According to rev-vdW-DF2//r2SCAN+rVV10, the etch step H2O2(g) → H2O (near the surface, with no covalent bond to it) + O (on the site's own Si and its neighbour Si), with the surface's Si-Si parted (the first reaction of H2O2 near the Si-Si back bond of (*O)(*Si)(*SiH)SiH; O inserted in one of its back bonds) on H-terminated Si(100)-(2×1), one H per dimer atom (1.18 nm² cell) (remark: not checked against measurements) has an adsorption energy before reaction (negative if bound) of -0.31 eV and a reaction energy (from the separated reactants to the product) of -5.47 eV.

According to ωB97M-V//r2SCAN+rVV10 with a CCSD(T) cluster correction, the etch step (*O)2SiF2 + HF(g) → (*O)SiF3 + *OH (HF breaking the Si-O back bond, with a neighbouring group of the surface as the proton's relay; once the site has reacted with 1 HF) on amorphous SiO2 with 4.1 OH per nm² (at a site where one Si atom starts bonded to F at 1.57, F at 1.57, O at 1.61, O at 1.61 Å, 1.45 nm² cell) (remark: not checked against measurements; one patch of a glass that a learned potential made; one site of one small amorphous model; the surface is metastable, as it has a lower form) has an adsorption energy before reaction (negative if bound) of -0.71 eV and a reaction energy (from the separated reactants to the product) of -0.54 eV.

At the rev-vdW-DF2//r2SCAN+rVV10 level, the etch step *NH + HCl(g) → Cl (on 1 Si) + *NH-H (HCl splitting its H-Cl bond; once the site has reacted with 1 HCl) on bare β-Si3N4(0001) (1.50 nm² cell) (remark: not checked against measurements; the surface is metastable, as it has a lower form) shows an adsorption energy before reaction (negative if bound) of -0.69 eV and a reaction energy (from the separated reactants to the product) of -1.93 eV.

At the HSE06-D3(BJ)//r2SCAN+rVV10 level, the reaction Si2H6(g) → SiH3* + SiH3* (dissociative adsorption) at two bonded surface atoms (bare Ge and bare Ge) on Si(110) with H termination away from the reaction site (1.25 nm² cell) (remark: not checked against measurements) shows an adsorption energy before reaction (negative if bound) of -0.58 eV and a reaction energy (from the separated reactants to the product) of -2.29 eV.

According to rev-vdW-DF2//r2SCAN+rVV10, the reaction Si2H6(g) → Si2H5* + H* (dissociative adsorption) at the two atoms of one dimer (bare Ge and bare Ge) on adsorbate-free Ge(001)-(2×1) strained biaxially by +1.5% in the surface plane (2.64 nm² cell) (remark: not checked against measurements) has an adsorption energy before reaction (negative if bound) of -0.45 eV and a reaction energy (from the separated reactants to the product) of -1.41 eV.

At the r2SCAN+rVV10 level, the etch step (*C)3SiH + CF3(g) → (*C)3Si• + CHF3(g) (CF3• taking H) on hydrogen-terminated 4H-SiC(0001) with one Si-H bond per top-layer Si atom (0.98 nm² cell) (remark: not checked against measurements; on the hexagonally stacked one of this polytype's two terraces) shows an adsorption energy before reaction (negative if bound) of -0.17 eV, a reaction energy (from the separated reactants to the separated products) of -0.69 eV, a reaction energy (from the separated reactants to the adsorbed products, before desorption) of -0.84 eV and a desorption energy of the gaseous product of 0.15 eV.